Na₂BaSrB₂O₆ (No. 12), C2/m order with 60% unlike pairs / SevenNet-l3i5 (machine-learned potential) / shear modulus (VRH average): 26.73 GPa / isotropic Young's modulus in the Voigt–Reuss–Hill (VRH) scheme: 70.70 GPa / maximum zone-centre vibrational frequency of the computational cell: 1243 cm^-1 / energy relative to the ordered Cm structure: -2.896 meV per atom / ν (Hill average): 0.322 / longitudinal acoustic velocity (polycrystalline average): 5.043 km s⁻¹
NbRh₆Ga (No. 123) / PET-OMat-S (machine-learned potential) / shear modulus (VRH average): 98.74 GPa / isotropic Young's modulus in the Voigt–Reuss–Hill (VRH) scheme: 258.2 GPa / second-order elastic constant C11: 379.8 GPa / second-order elastic constant C12: 109.6 GPa / second-order elastic constant C13: 182.2 GPa / second-order elastic constant C33: 306.4 GPa
CrRuPd₆ (No. 123) / r²SCAN (remark: doubtful) / shear modulus (VRH average): 65.01 GPa / isotropic Young's modulus in the Voigt–Reuss–Hill (VRH) scheme: 173.9 GPa / second-order elastic constant C11: 283.6 GPa / second-order elastic constant C12: 101.2 GPa / second-order elastic constant C13: 150.3 GPa / second-order elastic constant C33: 237.6 GPa
YGaF6 (Fm-3m) / GGA-PBEsol / shear modulus (VRH average): 39.22 GPa / isotropic Young's modulus in the Voigt–Reuss–Hill (VRH) scheme: 103.4 GPa / second-order elastic constant C11: 238.3 GPa / second-order elastic constant C12: 23.17 GPa / second-order elastic constant C44: 16.78 GPa
CuAgAl₂S₃Te (No. 8) / MACE-MPA-0+D3(BJ) (machine-learned potential) / shear modulus (VRH average): 20.48 GPa / isotropic Young's modulus in the Voigt–Reuss–Hill (VRH) scheme: 55.92 GPa / ν (Hill average): 0.365 / longitudinal acoustic velocity (polycrystalline average): 4.692 km s⁻¹ / v_t (polycrystal): 2.163 km s⁻¹ / elastic Debye temperature θ_D: 261.8 K
Ba₄BiO₆ (No. 167) / MACE-MPA-0 (machine-learned potential) / shear modulus (VRH average): 29.35 GPa / isotropic Young's modulus in the Voigt–Reuss–Hill (VRH) scheme: 76.79 GPa / second-order elastic constant C11: 93.77 GPa / second-order elastic constant C12: 48.82 GPa / second-order elastic constant C13: 43.06 GPa / second-order elastic constant C33: 154.1 GPa
HgMg5Se4Te2 (P3m1) / PET-OMat-S (machine-learned potential) / shear modulus (VRH average): 13.13 GPa / isotropic Young's modulus in the Voigt–Reuss–Hill (VRH) scheme: 35.48 GPa / second-order elastic constant C11: 58.59 GPa / second-order elastic constant C12: 32.80 GPa / second-order elastic constant C13: 27.96 GPa / second-order elastic constant C33: 61.95 GPa
AgCu₂Al (No. 123) / MACE-MPA-0 (machine-learned potential) / shear modulus (VRH average): 39.57 GPa / isotropic Young's modulus in the Voigt–Reuss–Hill (VRH) scheme: 107.0 GPa / second-order elastic constant C11: 156.3 GPa / second-order elastic constant C12: 95.62 GPa / second-order elastic constant C13: 111.8 GPa / second-order elastic constant C33: 132.8 GPa
Hf₄MgN₂Te (No. 187) / SevenNet-0 (machine-learned potential) / shear modulus (VRH average): 40.41 GPa / isotropic Young's modulus in the Voigt–Reuss–Hill (VRH) scheme: 109.5 GPa / second-order elastic constant C11: 190.8 GPa / second-order elastic constant C12: 90.27 GPa / second-order elastic constant C13: 101.4 GPa / second-order elastic constant C33: 162.5 GPa
SrIn (No. 194) / PET-OMAD-S (machine-learned potential) / shear modulus (VRH average): 12.07 GPa / isotropic Young's modulus in the Voigt–Reuss–Hill (VRH) scheme: 30.28 GPa / energy per atom referenced to the R3̄m structure: 62.66 meV per atom / ν (Hill average): 0.255 / longitudinal acoustic velocity (polycrystalline average): 2.942 km s⁻¹ / v_t (polycrystal): 1.687 km s⁻¹
SrSbAsO₆ (No. 162) / SevenNet-l3i5 (machine-learned potential) / shear modulus (VRH average): 47.21 GPa / isotropic Young's modulus in the Voigt–Reuss–Hill (VRH) scheme: 121.7 GPa / maximum zone-centre vibrational frequency of the computational cell: 697.1 cm^-1 / energy relative to the ordered P312 structure: 23.28 meV per atom / ν (Hill average): 0.289 / longitudinal acoustic velocity (polycrystalline average): 5.636 km s⁻¹
WRu₄ (No. 87), on the lattice of WAl4 / MACE-MPA-0 (machine-learned potential) / shear modulus (VRH average): 118.6 GPa / isotropic Young's modulus in the Voigt–Reuss–Hill (VRH) scheme: 312.9 GPa / second-order elastic constant C11: 413.4 GPa / second-order elastic constant C12: 133.3 GPa / second-order elastic constant C13: 306.3 GPa / second-order elastic constant C33: 484.7 GPa
MgAl2Te4 (Ama2), on the lattice of MgGa2Te4 / r²SCAN / shear modulus (VRH average): 16.31 GPa / isotropic Young's modulus in the Voigt–Reuss–Hill (VRH) scheme: 41.59 GPa / ν (Hill average): 0.275 / longitudinal acoustic velocity (polycrystalline average): 3.507 km s⁻¹ / v_t (polycrystal): 1.954 km s⁻¹
TiNbPt₁₀ (No. 12) / SevenNet-l3i5 (machine-learned potential) / shear modulus (VRH average): 59.26 GPa / isotropic Young's modulus in the Voigt–Reuss–Hill (VRH) scheme: 163.8 GPa / ν (Hill average): 0.382 / longitudinal acoustic velocity (polycrystalline average): 4.107 km s⁻¹ / v_t (polycrystal): 1.795 km s⁻¹ / elastic Debye temperature θ_D: 240.8 K
Ta₃Ge (No. 82), on the lattice of Ta3Si / PET-MAD-S 1.6 (machine-learned potential) / shear modulus (VRH average): 84.04 GPa / isotropic Young's modulus in the Voigt–Reuss–Hill (VRH) scheme: 220.7 GPa / second-order elastic constant C11: 293.0 GPa / second-order elastic constant C12: 162.9 GPa / second-order elastic constant C13: 128.2 GPa / second-order elastic constant C33: 346.5 GPa
Cu₂CdGeSe₂Te₂ (No. 5) / MACE-MPA-0 (machine-learned potential) / shear modulus (VRH average): 17.15 GPa / isotropic Young's modulus in the Voigt–Reuss–Hill (VRH) scheme: 45.73 GPa / ν (Hill average): 0.333 / longitudinal acoustic velocity (polycrystalline average): 3.495 km s⁻¹ / v_t (polycrystal): 1.748 km s⁻¹ / elastic Debye temperature θ_D: 195.0 K
Fe₄NiAl₅ (No. 123) / MACE-MPA-0 (machine-learned potential) / shear modulus (VRH average): 93.51 GPa / isotropic Young's modulus in the Voigt–Reuss–Hill (VRH) scheme: 233.1 GPa / second-order elastic constant C11: 221.8 GPa / second-order elastic constant C12: 125.0 GPa / second-order elastic constant C13: 114.9 GPa / second-order elastic constant C33: 224.9 GPa
Ba₂SrZr₂HfO₉ (No. 164) / SevenNet-0 (machine-learned potential) / shear modulus (VRH average): 89.25 GPa / isotropic Young's modulus in the Voigt–Reuss–Hill (VRH) scheme: 225.2 GPa / second-order elastic constant C11: 274.2 GPa / second-order elastic constant C12: 95.30 GPa / second-order elastic constant C13: 103.5 GPa / second-order elastic constant C33: 264.4 GPa
9R-zinc sulphide / Stillinger-Weber (force field) / shear modulus (VRH average): 22.20 GPa / isotropic Young's modulus in the Voigt–Reuss–Hill (VRH) scheme: 60.94 GPa / second-order elastic constant C11: 110.8 GPa / second-order elastic constant C12: 64.83 GPa / second-order elastic constant C13: 63.17 GPa / second-order elastic constant C33: 111.5 GPa; vs lab value: ZnS (F-43m): Young's modulus = 74.5 GPa (Cleartran grade); ZnS (phase not stated): shear modulus = 31 GPa (polycrystal, 298 K)
NaRhS₂ (No. 160) / PET-OMAD-S (machine-learned potential) / shear modulus (VRH average): 31.54 GPa / isotropic Young's modulus in the Voigt–Reuss–Hill (VRH) scheme: 80.17 GPa / second-order elastic constant C11: 121.7 GPa / second-order elastic constant C12: 42.76 GPa / second-order elastic constant C13: 17.55 GPa / second-order elastic constant C33: 126.5 GPa
GaAl₂C (No. 194) / MACE-MPA-0 (machine-learned potential) / shear modulus (VRH average): 36.99 GPa / isotropic Young's modulus in the Voigt–Reuss–Hill (VRH) scheme: 96.93 GPa / second-order elastic constant C11: 175.6 GPa / second-order elastic constant C12: 58.20 GPa / second-order elastic constant C13: 26.27 GPa / second-order elastic constant C33: 194.7 GPa
Ba4SbAsBr2 (I-4m2), on the lattice of Sr4SbAsBr2 / r²SCAN / shear modulus (VRH average): 18.92 GPa / isotropic Young's modulus in the Voigt–Reuss–Hill (VRH) scheme: 50.33 GPa / second-order elastic constant C11: 144.1 GPa / second-order elastic constant C12: 17.35 GPa / second-order elastic constant C13: 15.90 GPa
Hf₈CoPd₃ (No. 123) / MACE-MPA-0 (machine-learned potential) / shear modulus (VRH average): 53.37 GPa / isotropic Young's modulus in the Voigt–Reuss–Hill (VRH) scheme: 141.7 GPa / second-order elastic constant C11: 215.4 GPa / second-order elastic constant C12: 78.01 GPa / second-order elastic constant C13: 118.5 GPa / second-order elastic constant C33: 173.4 GPa
Ba₂SrPbS₄ (No. 10), on the lattice of Ba2SrCaS4 / r²SCAN / shear modulus (VRH average): 29.50 GPa / isotropic Young's modulus in the Voigt–Reuss–Hill (VRH) scheme: 75.37 GPa / ν (Hill average): 0.278 / longitudinal acoustic velocity (polycrystalline average): 4.390 km s⁻¹ / v_t (polycrystal): 2.435 km s⁻¹